Computed values

Task: estimate the PBEsol ΔSCF on r2SCAN+rVV10 geometries result for a surface Ir atom (bonded to 9 Ir, and to N of the adsorbate; 0.1 Å above the adsorbate-free surface's top heavy atom) beside intact adsorbed tBuNH2 on bare Ir(111) (coverage 0.98 per nm²) (remark: its lab check passed, but had no case like this).
Answer: core-level Ir 4f7/2 binding energy (from the Fermi level, calibrated to one measured line) 60.67 eV and core-level Ir 4f7/2 binding-energy shift (relative to the substrate's own line) -0.14 eV